Formula  System  Functional  Remark  ¹⁷O NMR quadrupolar coupling parameter C_Q [MHz]
a-InGaZnO$_{4}$ cooled at a rate of 270 × 10¹² K/s  O atom (bonded to 2 In and 2 Ga at 1.90 to 2.30 Å), defect-free, quenched sample 7  r2SCAN with semicore states  such values missed their lab check; a learned potential made the glass  1.30